## PtMnSe$_4$ in P2/m
rev-vdW-DF2 results
net magnetic moment: 0.45 μB per atom